Relaxed structures from a DFT study of interstitial H near the interface of SiO2 on Si(111)

They can include metastable forms and reference structures, such as a clean host or a free molecule. Learned potentials proposed many of the starting structures, and made any amorphous part.

A periodic cell (H7O85Si182, charge +1), relaxed in r2SCAN:
274
Lattice="11.5491 0 0 0 13.3358 0 -0.2515 0.7446 30.4363" pbc="T T T"
Si 7.611 0.195 0.638
Si 9.536 3.622 0.553
Si 11.435 0.276 0.686
Si 1.951 3.445 0.725
Si 0.027 6.896 0.726
Si 3.749 6.929 0.734
Si 1.85 10.271 0.707
Si 5.606 10.331 0.683
Si 9.584 10.258 0.662
Si 3.778 0.384 0.769
Si 5.668 3.595 0.804
Si 7.61 6.849 0.839
Si 7.587 9.163 1.337
Si 7.64 2.458 1.379
Si 11.453 2.503 1.426
Si 1.846 12.515 1.423
Si 1.891 5.711 1.476
Si 9.605 5.804 1.473
Si 11.489 9.133 1.476
Si 3.749 9.15 1.509
Si 5.671 12.52 1.494
Si 9.538 12.467 1.47
Si 5.654 5.811 1.571
Si 3.815 2.495 1.738
Si 7.612 9.155 3.741
Si 7.64 2.466 3.771
Si 11.467 2.489 3.805
Si 1.868 5.768 3.84
Si 9.581 5.799 3.828
Si 11.473 9.138 3.827
Si 1.844 12.493 3.798
Si 5.687 12.495 3.848
Si 9.543 12.475 3.823
Si 5.68 5.815 3.902
Si 3.77 9.148 3.855
Si 3.787 2.483 4.029
Si 1.819 1.359 4.646
Si 9.549 1.365 4.598
Si 7.636 4.691 4.587
Si 11.483 4.69 4.636
Si 1.845 8.01 4.6
Si 9.529 8.039 4.58
Si 5.706 8.053 4.62
Si 3.756 11.379 4.621
Si 7.614 11.359 4.593
Si 11.473 11.369 4.598
Si 5.738 1.363 4.662
Si 3.773 4.714 4.717
Si 7.637 4.699 6.948
Si 1.829 1.355 7.004
Si 5.725 1.357 7.007
Si 9.549 1.365 6.962
Si 3.777 4.707 7.045
Si 11.48 4.697 6.985
Si 1.85 8.023 6.956
Si 5.708 8.048 6.979
Si 9.539 8.038 6.953
Si 3.765 11.374 6.982
Si 7.625 11.358 6.957
Si 11.469 11.369 6.958
Si 9.548 3.587 7.746
Si 11.468 6.928 7.742
Si 1.834 10.246 7.74
Si 7.638 0.237 7.766
Si 11.452 0.243 7.78
Si 3.774 0.259 7.775
Si 1.843 3.583 7.78
Si 5.723 3.589 7.757
Si 3.776 6.936 7.77
Si 7.622 6.92 7.757
Si 5.697 10.268 7.763
Si 9.548 10.256 7.756
Si 3.776 0.258 10.143
Si 1.85 3.585 10.128
Si 5.733 3.587 10.102
Si 9.55 3.592 10.097
Si -0.072 6.935 10.102
Si 3.783 6.929 10.12
Si 7.621 6.926 10.124
Si 1.828 10.241 10.095
Si 5.702 10.266 10.122
Si 9.552 10.262 10.125
Si 7.632 13.573 10.118
Si 11.45 13.577 10.141
Si -0.09 2.479 10.887
Si 3.799 2.506 10.882
Si 7.646 2.458 10.89
Si 1.848 5.814 10.892
Si 5.693 5.796 10.906
Si 9.56 5.819 10.877
Si -0.09 9.139 10.936
Si 3.761 9.153 10.874
Si 7.629 9.154 10.905
Si 1.836 12.455 10.881
Si 5.705 12.48 10.931
Si 9.526 12.472 10.96
Si 7.662 2.45 13.24
Si -0.078 2.467 13.234
Si 3.819 2.527 13.228
Si 9.566 5.841 13.227
Si 3.762 9.153 13.213
Si 1.831 12.434 13.228
Si 1.888 5.836 13.255
Si 5.697 5.787 13.267
Si -0.103 9.136 13.314
Si 7.63 9.159 13.266
Si 5.708 12.482 13.297
Si 9.505 12.478 13.335
Si 1.892 1.361 13.846
Si 5.688 8.032 13.945
Si 5.715 1.396 14.034
Si -0.072 4.695 14.009
Si 7.669 4.678 13.957
Si 3.769 11.355 14.028
Si 9.573 1.379 14.126
Si 1.859 8.042 14.06
Si 9.509 8.017 14.121
Si 11.429 11.368 14.077
Si 3.759 4.72 14.151
Si 7.589 11.341 14.177
Si 1.928 1.295 16.129
Si 7.663 4.674 16.272
Si 0.241 4.88 16.306
Si 5.669 8.029 16.259
Si 5.712 1.419 16.379
Si 1.886 8.057 16.415
Si 3.746 11.338 16.372
Si 11.361 11.346 16.437
Si 9.625 1.369 16.51
Si 9.449 7.95 16.509
Si 3.703 4.755 16.579
Si 7.537 11.296 16.59
Si 5.729 3.667 17.145
Si 1.767 10.299 17.118
Si 0.072 13.59 17.094
Si 3.811 13.574 17.056
Si 1.803 3.375 17.179
Si 7.43 6.806 17.176
Si -0.07 6.982 17.241
Si 7.596 13.597 17.167
Si 3.834 7.052 17.332
Si 5.552 10.137 17.283
Si 9.479 10.15 17.327
Si 9.023 3.336 17.705
H 3.747 13.606 18.535
H 8.012 2.709 18.578
O 5.966 3.988 18.746
O 6.9 6.534 18.735
O 1.685 10.357 18.748
O 0.549 13.763 18.668
O 1.528 2.973 18.753
O 9.985 4.166 18.789
O 7.37 13.735 18.791
O 4.123 7.439 18.931
O 5.262 9.833 18.896
O 9.538 9.894 18.964
Si 1.19 1.608 19.579
Si 6.537 5.219 19.647
Si 0.172 6.899 19.584
H 1.202 5.897 19.935
Si 4.554 8.722 19.878
O 10.249 6.406 20.142
O 0.619 8.368 20.141
O 8.004 11.626 20.133
Si 9.577 4.917 20.206
Si 1.652 9.631 20.185
Si 8.018 13.231 20.168
O 2.53 1.07 20.29
O 7.962 4.863 20.338
O 9.518 13.805 20.312
Si 8.928 10.332 20.403
O 3.169 9.219 20.546
O 0.098 1.913 20.716
O 5.332 5.424 20.706
O 5.552 8.481 21.148
O 8.016 9.203 21.1
O 1.172 10.733 21.251
Si 10.593 0.913 21.434
O 10.113 10.677 21.417
O 7.196 13.771 21.409
O 4.774 1.39 21.537
O 10.16 4.208 21.511
Si 3.178 1.459 21.714
Si -0.103 11.315 22.042
O 11.343 12.925 21.964
O 2.726 2.962 22.126
Si 6.719 9.162 22.076
Si 5.209 5.54 22.317
Si 6.035 0.882 22.399
O 9.954 1.824 22.617
O 1.402 6.891 22.597
O 6.313 10.643 22.588
O 6.673 6.107 22.691
O 3.956 6.473 22.776
Si 10.427 3.371 22.861
O 2.658 13.775 22.865
H 0.641 7.326 22.991
O 5.124 4.126 23.093
O 0.423 3.385 23.231
O 5.576 12.997 23.32
O 6.623 2.03 23.351
Si 1.99 3.391 23.515
O 7.078 8.426 23.493
Si 2.558 6.371 23.615
O 0.01 10.855 23.568
Si 6.045 11.573 23.885
O 2.422 4.828 24.037
Si 7.027 6.905 24.04
Si 6.01 3.28 24.148
O 9.708 4.067 24.11
Si 2.28 0.717 24.428
O 2.368 2.312 24.659
O 8.428 6.356 24.66
O 0.756 13.62 24.686
O 7.24 4.069 24.804
O 4.826 11.049 24.798
O 7.347 11.747 24.844
O 2.307 10.883 24.945
H 9.87 13.071 24.857
O 2.389 7.155 25.028
Si 0.727 10.589 24.982
Si 8.654 4.785 25.073
O 5.786 6.601 25.058
O 0.586 9.024 25.302
O 5.05 2.827 25.362
O 3.315 13.253 25.375
Si 3.555 11.663 25.588
Si 11.108 13.067 25.632
Si 1.477 7.942 26.105
O 0.026 11.562 26.065
Si 7.55 11.978 26.44
O 9.106 4.663 26.617
Si 5.726 6.255 26.648
O 7.528 13.547 26.82
Si 5.09 3.234 26.928
O 8.951 11.298 26.888
O 10.92 13.984 26.936
O 5.796 4.692 27.036
O 0.351 7.126 26.961
O 7.037 7.02 27.157
O 2.477 8.605 27.195
O 3.769 11.431 27.177
O 4.357 6.79 27.284
O 6.374 11.255 27.251
O 3.623 3.299 27.573
O 5.91 2.111 27.737
O 8.476 2.424 27.801
O 10.934 3.158 27.817
O 10.637 9.37 27.791
O 1.555 1.753 27.911
Si 9.419 3.717 27.895
Si 7.308 1.345 27.952
Si -0.045 1.657 28.039
Si 3.766 8.084 28.028
O 4.91 9.218 28.035
Si 5.031 10.827 27.998
O 9.47 7.048 28.091
Si 10.91 7.782 28.073
Si 9.316 10.271 28.082
O 8.072 9.237 28.244
Si 7.971 7.625 28.291
Si 2.681 2.618 28.681
O 9.212 4.446 29.331
O 7.333 14.047 29.437
O 11.073 1.067 29.48
O 0.019 7.607 29.531
O 3.371 7.686 29.53
O 9.473 11.107 29.453
O 5.082 11.357 29.514
O 3.511 1.564 29.605
O 1.98 3.798 29.568
O 7.273 7.216 29.673
H 1.615 10.969 29.651
H 5.249 4.361 29.759

A periodic cell (H7O85Si182, charge -1), relaxed in r2SCAN:
274
Lattice="11.5491 0 0 0 13.3358 0 -0.2515 0.7446 30.4363" pbc="T T T"
Si 9.526 3.618 0.547
Si 7.598 0.189 0.626
Si 9.581 10.26 0.643
Si 11.428 0.273 0.679
Si 1.938 3.443 0.733
Si 0.024 6.894 0.712
Si 3.747 6.929 0.724
Si 1.847 10.272 0.696
Si 5.611 10.334 0.67
Si 3.769 0.38 0.774
Si 5.66 3.593 0.798
Si 7.61 6.848 0.829
Si 7.588 9.163 1.33
Si 7.631 2.452 1.372
Si 11.441 2.5 1.426
Si 1.838 12.514 1.424
Si 1.888 5.713 1.472
Si 9.602 5.801 1.467
Si 11.484 9.133 1.46
Si 3.75 9.153 1.495
Si 5.664 12.518 1.498
Si 9.529 12.466 1.462
Si 5.652 5.811 1.563
Si 3.808 2.495 1.738
Si 7.612 9.156 3.734
Si 7.635 2.464 3.765
Si 11.46 2.489 3.804
Si 1.865 5.771 3.836
Si 9.579 5.799 3.822
Si 11.471 9.139 3.815
Si 3.769 9.15 3.843
Si 1.84 12.494 3.798
Si 9.538 12.477 3.817
Si 5.678 5.816 3.894
Si 5.683 12.495 3.85
Si 3.784 2.485 4.027
Si 1.815 1.361 4.644
Si 9.544 1.366 4.601
Si 7.634 4.69 4.581
Si 11.48 4.691 4.637
Si 1.843 8.014 4.595
Si 9.529 8.038 4.577
Si 5.705 8.055 4.613
Si 3.752 11.378 4.622
Si 7.612 11.359 4.593
Si 11.468 11.368 4.594
Si 5.734 1.363 4.664
Si 3.771 4.717 4.714
Si 7.636 4.699 6.942
Si 9.54 8.037 6.949
Si 1.826 1.359 7
Si 5.722 1.359 7.007
Si 9.546 1.369 6.965
Si 3.777 4.712 7.04
Si 11.48 4.7 6.987
Si 1.848 8.026 6.953
Si 5.708 8.051 6.971
Si 3.762 11.374 6.983
Si 7.624 11.36 6.957
Si 11.467 11.37 6.953
Si 11.469 6.931 7.75
Si 1.829 10.247 7.745
Si 7.636 0.239 7.768
Si 11.451 0.244 7.777
Si 3.769 0.261 7.775
Si 1.845 3.587 7.782
Si 5.721 3.592 7.757
Si 9.546 3.593 7.753
Si 3.777 6.942 7.767
Si 7.621 6.919 7.751
Si 5.696 10.268 7.764
Si 9.548 10.256 7.753
Si 3.771 0.262 10.14
Si 1.854 3.592 10.129
Si 5.733 3.59 10.102
Si 9.55 3.603 10.106
Si -0.067 6.936 10.113
Si 3.781 6.933 10.115
Si 7.623 6.925 10.116
Si 1.824 10.242 10.101
Si 5.703 10.267 10.122
Si 9.553 10.262 10.118
Si 7.63 13.576 10.119
Si 11.449 13.581 10.136
Si -0.087 2.483 10.883
Si 3.802 2.509 10.888
Si 7.646 2.463 10.895
Si 1.859 5.819 10.904
Si 5.693 5.802 10.903
Si 9.559 5.832 10.895
Si 7.633 9.15 10.897
Si 11.454 9.141 10.947
Si 3.761 9.157 10.876
Si 1.832 12.458 10.886
Si 5.698 12.484 10.924
Si 9.527 12.472 10.953
Si -0.082 2.485 13.226
Si 3.833 2.529 13.237
Si 7.67 2.453 13.246
Si 3.758 9.157 13.216
Si 1.825 12.441 13.236
Si 1.873 5.821 13.266
Si 5.692 5.792 13.263
Si 9.577 5.848 13.251
Si -0.107 9.138 13.33
Si 7.643 9.166 13.253
Si 5.707 12.481 13.284
Si 9.494 12.475 13.322
Si 1.89 1.373 13.837
Si 7.665 4.692 13.947
Si 5.698 8.044 13.922
Si 5.727 1.385 14.044
Si -0.057 4.708 14.019
Si 3.767 11.361 14.03
Si 9.584 1.369 14.114
Si 1.86 8.041 14.056
Si 11.418 11.375 14.083
Si 3.764 4.724 14.162
Si 9.502 8.033 14.167
Si 7.579 11.341 14.161
Si 1.935 1.353 16.12
Si 5.691 8.054 16.232
Si 7.696 4.661 16.264
Si 5.728 1.429 16.392
Si -0.028 4.746 16.367
Si 1.869 8.069 16.414
Si 3.745 11.342 16.381
Si 11.338 11.372 16.448
Si 9.61 1.409 16.498
Si 7.506 11.492 16.538
Si 3.753 4.755 16.599
Si 9.461 8.018 16.589
Si 0.067 13.637 17.044
Si 3.809 13.592 17.02
Si 1.803 3.469 17.132
Si 5.767 3.665 17.136
Si 7.443 6.809 17.146
Si 1.751 10.308 17.104
Si 9.632 3.673 17.226
Si -0.051 6.958 17.181
Si 5.614 10.171 17.234
Si 3.847 7.061 17.259
Si 9.365 10.278 17.319
Si 7.618 0.574 17.453
H 7.682 1.848 18.334
H 3.736 13.612 18.499
O 0.553 0.463 18.631
O 1.515 3.014 18.717
O 6.064 3.932 18.749
O 6.891 6.512 18.702
O 1.656 10.344 18.744
O 7.461 12.945 18.828
O 9.78 3.935 18.864
O 4.167 7.416 18.865
O 5.342 9.815 18.862
O 9.315 10.233 18.987
Si 1.21 1.641 19.524
Si 0.2 6.832 19.51
Si 6.543 5.206 19.627
Si 4.609 8.69 19.801
H 1.248 5.85 19.875
O 10.298 6.273 20.088
O 0.661 8.297 20.111
O 9.522 0.579 20.229
O 2.564 1.123 20.243
Si 9.528 4.829 20.196
Si 1.691 9.566 20.151
Si 8.075 13.193 20.281
O 7.929 4.933 20.414
O 3.222 9.175 20.471
Si 8.966 10.354 20.555
O 0.171 1.883 20.737
O 5.305 5.393 20.674
O 8.234 11.738 20.951
O 5.574 8.401 21.1
O 8.015 9.173 21.104
O 7.172 0.767 21.231
O 1.303 10.649 21.289
Si 10.631 0.866 21.363
O 10.322 10.309 21.413
O 10.082 4.118 21.523
O 4.734 1.494 21.585
Si 3.139 1.516 21.689
O 11.283 12.788 21.8
Si -0.03 11.202 21.997
O 2.652 3.006 22.115
Si 6.709 9.085 22.052
Si 6.046 0.954 22.331
Si 5.188 5.503 22.277
O 10.041 1.71 22.628
O 1.417 6.891 22.573
O 6.229 10.522 22.611
O 6.654 6.035 22.686
O 3.958 6.456 22.769
O 2.613 13.813 22.831
Si 10.391 3.29 22.856
H 0.629 7.31 22.924
O 5.083 4.094 23.074
O 5.677 12.951 23.119
O 0.37 3.463 23.269
O 6.587 1.999 23.428
Si 1.939 3.428 23.512
O 7.1 8.353 23.468
Si 2.559 6.379 23.601
O 0.066 10.909 23.571
Si 6.059 11.567 23.817
Si 7.029 6.841 24.016
O 9.604 3.9 24.118
O 2.407 4.847 24.06
Si 5.951 3.273 24.158
Si 2.236 0.746 24.391
O 2.311 2.335 24.647
O 8.432 6.283 24.633
O 0.717 13.628 24.648
O 4.834 11.158 24.779
O 7.351 11.749 24.801
O 7.162 4.062 24.852
H 9.84 13.053 24.862
O 2.396 7.184 25.009
Si 0.747 10.609 24.984
O 2.33 10.883 24.986
Si 8.615 4.714 25.064
O 5.79 6.574 25.053
O 0.581 9.044 25.301
O 3.276 13.298 25.349
O 4.971 2.857 25.373
Si 3.559 11.721 25.582
Si 11.09 13.067 25.613
Si 1.476 7.956 26.087
O 0.036 11.577 26.068
Si 7.548 11.968 26.397
O 9.084 4.629 26.611
Si 5.724 6.253 26.642
O 7.514 13.534 26.804
Si 5.068 3.244 26.937
O 0.351 7.131 26.94
O 8.95 11.29 26.858
O 10.912 13.991 26.918
O 5.776 4.699 27.072
O 7.037 7.02 27.147
O 2.464 8.614 27.194
O 6.386 11.231 27.216
O 3.793 11.497 27.172
O 4.358 6.813 27.265
O 3.611 3.308 27.603
O 5.905 2.108 27.713
O 8.476 2.395 27.818
O 10.926 3.153 27.822
O 10.635 9.371 27.782
Si 7.293 1.328 27.94
O 1.548 1.746 27.908
Si 9.407 3.699 27.894
Si -0.054 1.65 28.031
Si 3.758 8.097 28.017
O 4.887 9.244 28.025
Si 5.04 10.849 27.982
O 9.472 7.045 28.071
Si 10.912 7.781 28.056
Si 9.312 10.274 28.062
O 8.073 9.234 28.231
Si 7.974 7.622 28.278
Si 2.665 2.61 28.692
O 9.198 4.441 29.323
O 9.463 11.116 29.431
O 7.3 14.027 29.424
O 11.068 1.052 29.47
O 0.018 7.6 29.515
O 3.372 7.686 29.518
O 5.115 11.376 29.497
O 3.499 1.554 29.607
O 1.954 3.785 29.575
H 1.613 10.98 29.639
O 7.279 7.216 29.661
H 5.24 4.358 29.754

A periodic cell (H7O85Si182, charge -1), relaxed in r2SCAN:
274
Lattice="11.5491 0 0 0 13.3358 0 -0.2515 0.7446 30.4363" pbc="T T T"
Si 7.579 0.188 0.622
Si 9.537 3.623 0.574
Si 9.566 10.247 0.636
Si 11.414 0.275 0.684
Si 3.766 0.376 0.735
Si 1.961 3.438 0.68
Si 0.027 6.886 0.71
Si 3.758 6.937 0.744
Si 1.844 10.266 0.695
Si 5.599 10.324 0.669
Si 5.672 3.594 0.782
Si 7.621 6.851 0.847
Si 7.579 9.162 1.343
Si 7.636 2.449 1.375
Si 11.463 2.503 1.417
Si 1.834 12.513 1.405
Si 9.516 12.458 1.448
Si 1.896 5.703 1.454
Si 9.609 5.803 1.489
Si 11.478 9.127 1.452
Si 3.744 9.156 1.517
Si 5.65 12.511 1.49
Si 5.661 5.807 1.564
Si 3.816 2.488 1.707
Si 7.606 9.15 3.744
Si 7.634 2.459 3.766
Si 11.469 2.486 3.797
Si 1.866 5.761 3.821
Si 9.581 5.794 3.838
Si 11.466 9.131 3.809
Si 1.837 12.489 3.784
Si 5.675 12.488 3.844
Si 9.53 12.468 3.805
Si 5.68 5.807 3.894
Si 3.765 9.148 3.858
Si 3.783 2.475 4.002
Si 1.819 1.353 4.638
Si 9.547 1.359 4.588
Si 7.633 4.683 4.587
Si 11.486 4.685 4.636
Si 1.837 8.003 4.59
Si 5.7 8.045 4.617
Si 9.526 8.034 4.583
Si 3.746 11.377 4.625
Si 7.605 11.355 4.591
Si 11.464 11.363 4.581
Si 5.73 1.357 4.656
Si 3.77 4.705 4.7
Si 7.631 4.69 6.948
Si 1.844 8.014 6.949
Si 11.464 11.361 6.943
Si 1.83 1.348 6.997
Si 5.717 1.351 7.002
Si 9.545 1.358 6.954
Si 3.775 4.699 7.026
Si 11.482 4.689 6.983
Si 5.704 8.04 6.973
Si 9.536 8.029 6.955
Si 3.76 11.37 6.985
Si 7.619 11.354 6.954
Si 9.546 3.582 7.743
Si 11.467 6.918 7.75
Si 1.827 10.238 7.735
Si 9.545 10.25 7.749
Si 7.634 0.232 7.764
Si 11.45 0.234 7.769
Si 3.77 0.254 7.785
Si 1.847 3.577 7.776
Si 5.714 3.582 7.755
Si 3.772 6.927 7.762
Si 7.616 6.912 7.759
Si 5.693 10.258 7.761
Si 1.866 3.575 10.12
Si 5.72 3.574 10.099
Si 9.541 3.583 10.092
Si -0.07 6.917 10.112
Si 3.776 6.914 10.111
Si 7.615 6.915 10.128
Si 1.825 10.234 10.091
Si 5.699 10.264 10.118
Si 9.551 10.254 10.116
Si 7.62 13.57 10.118
Si 11.449 13.57 10.13
Si 3.779 0.256 10.153
Si -0.083 2.479 10.856
Si 3.8 2.497 10.922
Si 7.632 2.456 10.895
Si 1.855 5.796 10.904
Si 5.684 5.783 10.909
Si 9.553 5.808 10.881
Si 3.761 9.141 10.858
Si 7.627 9.148 10.9
Si 11.457 9.128 10.931
Si 1.834 12.45 10.88
Si 5.702 12.471 10.947
Si 9.522 12.464 10.946
Si 7.57 2.41 13.24
Si -0.065 2.479 13.191
Si 9.559 5.806 13.232
Si 3.759 9.146 13.196
Si 1.829 12.434 13.231
Si 3.894 2.47 13.277
Si 1.878 5.789 13.269
Si 5.678 5.768 13.274
Si -0.099 9.12 13.31
Si 7.636 9.163 13.262
Si 5.7 12.55 13.313
Si 9.5 12.476 13.319
Si 1.9 1.368 13.832
Si 7.646 4.65 13.941
Si 5.689 8.028 13.913
Si 9.559 1.407 14.012
Si -0.067 4.689 14.012
Si 1.868 8.014 14.033
Si 3.78 11.35 13.994
Si 9.51 8 14.11
Si 11.423 11.359 14.065
Si 3.76 4.679 14.181
Si 7.568 11.356 14.154
Si 5.722 1.37 14.294
Si 1.897 1.329 16.119
Si 5.69 8.039 16.224
Si 7.645 4.627 16.265
Si 3.721 11.303 16.336
Si 9.588 1.438 16.367
Si -0.05 4.699 16.369
Si 1.883 8.013 16.391
Si 11.362 11.353 16.432
Si 9.48 7.95 16.508
Si 3.753 4.702 16.632
Si 7.546 11.337 16.57
Si 0.007 13.63 17.033
Si 7.455 6.807 17.12
Si 1.753 10.241 17.089
Si 3.648 13.485 17.131
Si 1.773 3.434 17.158
Si 9.582 3.667 17.235
Si -0.042 6.919 17.161
Si 5.566 10.154 17.235
Si 7.737 13.618 17.222
Si 5.771 3.634 17.258
Si 3.865 7.033 17.287
Si 9.467 10.163 17.31
Si 5.649 1.312 17.363
H 3.204 13.244 18.528
O 0.393 0.474 18.644
O 1.42 2.991 18.735
O 6.969 6.635 18.713
O 1.626 10.23 18.734
O 6.141 4.075 18.815
O 8.323 13.73 18.77
H 5.618 1.287 18.878
O 9.683 3.862 18.891
O 4.172 7.449 18.889
O 5.296 9.853 18.863
O 9.501 9.957 18.967
Si 0.25 6.749 19.48
Si 1.065 1.635 19.554
Si 6.601 5.358 19.666
H 1.332 5.777 19.78
Si 4.616 8.724 19.83
O 10.398 6.157 20.105
Si 9.533 4.776 20.236
O 0.755 8.161 20.207
Si 1.686 9.518 20.167
O 2.401 1.127 20.315
O 7.951 11.641 20.263
Si 8.126 13.243 20.27
Si 8.944 10.381 20.425
O 7.963 5.057 20.472
O 3.225 9.184 20.526
O -0.011 1.907 20.726
O 5.351 5.584 20.682
O 6.868 0.571 20.977
O 5.622 8.509 21.11
O 9.394 13.691 21.115
O 8.099 9.229 21.178
O 1.21 10.575 21.28
O 10.17 10.784 21.375
O 4.635 1.543 21.57
O 9.996 4.014 21.569
Si 10.757 0.895 21.717
Si 3.051 1.55 21.722
H 1.477 7.248 21.884
Si -0.012 11.292 22.037
O 0.095 12.906 21.983
Si 6.751 9.19 22.079
Si 5.977 0.978 22.224
O 2.601 3.046 22.153
Si 5.239 5.627 22.287
O 6.297 10.662 22.58
O 6.701 6.148 22.721
O 1.377 6.787 22.722
O 4.019 6.587 22.787
O 2.609 13.866 22.907
O 10.42 1.829 23.002
Si 10.512 3.458 22.98
O 5.13 4.182 23.008
O 6.67 2.099 23.163
O 5.664 13.074 23.188
O 0.463 3.907 23.269
O 7.072 8.472 23.52
Si 1.987 3.551 23.567
O 0.01 10.852 23.579
Si 2.64 6.416 23.651
Si 6.052 11.659 23.823
Si 6.018 3.296 24.026
O 2.649 4.882 24.145
Si 7.019 6.954 24.067
O 9.702 4.084 24.209
Si 2.216 0.803 24.457
O 2.204 2.401 24.686
O 8.394 6.383 24.725
O 4.812 11.214 24.75
O 0.725 13.629 24.736
O 7.209 4.078 24.762
O 7.343 11.802 24.808
H 9.839 13.042 24.856
O 2.457 7.229 25.047
Si 0.73 10.621 24.993
O 2.302 10.97 24.953
Si 8.605 4.804 25.104
O 5.76 6.667 25.072
O 5.043 2.777 25.22
O 0.607 9.069 25.343
O 3.28 13.365 25.403
Si 3.544 11.772 25.577
Si 11.065 13.065 25.647
Si 1.491 7.969 26.105
O 0.005 11.571 26.085
Si 7.557 11.989 26.404
Si 5.679 6.236 26.635
O 8.999 4.654 26.664
Si 5.044 3.177 26.795
O 8.942 11.273 26.844
O 7.577 13.551 26.814
O 5.694 4.654 26.933
O 0.363 7.127 26.941
O 10.842 13.986 26.945
O 7.013 6.913 27.202
O 2.46 8.624 27.232
O 6.376 11.283 27.223
O 3.782 11.492 27.157
O 4.335 6.785 27.31
O 3.58 3.2 27.46
O 5.892 2.081 27.613
O 10.894 3.165 27.808
O 10.625 9.358 27.788
Si 7.277 1.336 27.939
O 1.502 1.726 27.907
O 8.444 2.423 27.9
Si 9.38 3.723 27.926
Si -0.1 1.657 28.036
Si 10.911 7.769 28.049
Si 3.767 8.106 28.026
O 4.912 9.238 27.965
Si 9.287 10.245 28.043
Si 5.033 10.848 27.966
O 9.473 7.03 28.053
O 8.047 9.2 28.158
Si 7.97 7.588 28.271
Si 2.665 2.583 28.631
O 9.214 4.474 29.353
O 9.411 11.079 29.421
O 7.223 14.034 29.421
O 11.024 1.074 29.479
O 2.005 3.79 29.518
O 0.007 7.583 29.512
O 3.406 7.737 29.542
O 5.084 11.337 29.495
O 3.503 1.542 29.562
H 1.623 10.96 29.639
H 5.266 4.357 29.734
O 7.309 7.228 29.682
